1. barium magnesium phosphide (BaMg2P2) in No. 164: r²SCAN+rVV10 mean phonon frequency ⟨ω⟩ for Ba atoms 90 cm-1, mean phonon frequency ⟨ω⟩ for Mg atoms 240 cm-1, mean phonon frequency ⟨ω⟩ for P atoms 237 cm-1
2. SrHfSi2O7 in No. 5: r2SCAN meta-GGA (remark: signs depend on the cell's orientation) piezoelectric tensor component e34 -0.71 C m⁻², piezoelectric tensor component e36 -0.24 C m⁻²
3. Ba3Sc2F12 in P4/mbm: r2SCAN meta-GGA static dielectric constant 10.8
4. ordered Mg0.5Zn0.5Te in No. 8: r²SCAN+rVV10 and r²SCAN maximum thickness-shear electromechanical coupling coefficient k² 0.5 %, maximum effective transverse piezoelectric coefficient e31,f 0.13 C m⁻², maximum thin-film energy harvesting figure of merit 0.2 GPa